Simulation summary

HSE06 + Boltzmann transport with a constant mean free path run on TiOsP (P-62m), r2SCAN structure (remark: not checked against measurements) finished: transverse orbital magnetoresistance Δρ/ρ at Bλ = 100 T nm (averaged over three axes) = 1.6 %, transverse orbital magnetoresistance Δρ/ρ at Bλ = 1000 T nm (averaged over three axes) = 30 %, ordinary (orbital) longitudinal magnetoresistance averaged over three axes at a field–mean-free-path product of 100 T nm = 0.65 %, ordinary (orbital) longitudinal magnetoresistance averaged over three axes at a field–mean-free-path product of 1000 T nm = 12 %